rutile MgF2 (P42/mnm, no. 136), interstitial Au (Au_i)
functional: DFT (r2SCAN)
Bader charge on Au for defect charge state q = +1: 0.60 e
Bader charge on Au for defect charge state q = -1: -0.76 e